First-principles data

PET-OMAD-S (machine-learned potential) gives Ba3Sc2S6 (space group No. 139) a K0 of 51 GPa.
r²SCAN+rVV10 gives SnWSe4 (space group No. 156) (under 4 GPa pressure) a N(E) within ~0.2 eV of EF of 0.213 states/eV per atom.
GLLB-SC predicts that Ga5AlP6 (space group No. 21) (+2.4% (001) biaxial strain, out-of-plane dimension fixed) has an orientationally averaged effective hole mass (harmonic average) of 0.280 m_0.
DFT (PBEsol) gives In3Al2NSb4 (space group No. 160) a N(E) within ~0.2 eV of EF of 0.113 states/eV per atom.
WC predicts that rhombohedral Sb (space group R-3m) (remark: doubtful) has a N(E) within ~0.4 eV of EF of 0.196 states/eV per atom.
DFT (PBEsol) predicts that BaNi2AsSb (space group I4mm) (+3% uniaxial strain along [001]) has a mean transverse normal strain of -0.891 %.
rev-vdW-DF2 predicts that Ag3Li3Ga2 (space group No. 187) (fixed Ag3Cu3Ga2 cell) has a N(E) within ~0.2 eV of EF of 0.325 states/eV per atom.
DFT (PBE) predicts that Ag2PtF6 (space group No. 164) (remark: doubtful) has a frequency of the lowest Γ-point optical mode (negative values denote imaginary frequencies) of -107.1 1/cm.
DFT (r2SCAN) predicts that SnWO5 (space group Pmn21) (-1.5% biaxial strain in the (010) plane) (remark: doubtful) has a ΔE vs. the undeformed cell of 9.197 meV/atom.
r²SCAN+D3(BJ) predicts that stibnite-type Bi2S3 ((001) biaxial strain, ε = -1.2%) has a computed band gap of 1.59 eV. As measured, unstrained Bi2S3 (orthorhombic, Pnma) has a band gap of 1.3 eV.
DFT (PBE) gives CSiO4 (space group No. 216) (remark: without LO-TO splitting) a highest phonon wavenumber at q = 0 (without LO–TO splitting) of 1282 1/cm.
SevenNet-l3i5+D3(BJ) (machine-learned potential) predicts that W3MoS3Se5 (space group No. 156) (ε_[11-20] = -2%, uniaxial) has a ΔE vs. the undeformed cell of 3.213 meV/atom and a uniaxial tensile stress (negative in compression) of -2.714 GPa.
DFT-LDA gives KNaGeAs2 (space group No. 46) a formation energy from the elements of -0.35 eV per atom.
r²SCAN+rVV10 predicts that SrPbTi2O6 (space group No. 123) ((001) biaxial strain, ε = +2%) has a computed band gap of 2.21 eV. Experiment gives Pb0.5Sr0.5TiO3 (alloy) an optical gap of 3.55 eV (film).
hybrid DFT (HSE06) gives a two-dimensional crystal of CoBr2 (fixed CoCl2 cell) a computed band gap of 2.94 eV.
DFT (PBEsol) gives KNaGa2Te4 (space group No. 97) (+2% strain along [110], no Poisson relaxation) (remark: without LO-TO splitting) a highest phonon wavenumber at q = 0 (without LO–TO splitting) of 222 1/cm.